{"formula": "CsSiP2O7F", "sg": "P2_1", "xc": "DFT (r2SCAN)", "mn* at 3° to the bc-plane normal [m0]": 0.52, "electron effective mass along b [m0]": 0.53, "effective electron mass at 3° to the c direction [m0]": 0.56}
{"formula": "MgCaSe2", "sg": "R-3m", "xc": "DFT (r2SCAN)", "conduction-band effective mass parallel to the ab plane [m0]": 0.46, "conduction-band effective mass along c [m0]": 0.44}
{"formula": "Ta3Ba7O15", "sg": "P1", "xc": "DFT (r2SCAN)", "electron effective mass at 4° from the a axis [m0]": 9.3}
{"formula": "KSmIn2Br6", "sg": "R3", "xc": "r²SCAN+rVV10", "conduction-band effective mass parallel to the ab plane [m0]": 1.8, "conduction-band effective mass along c [m0]": 1.4}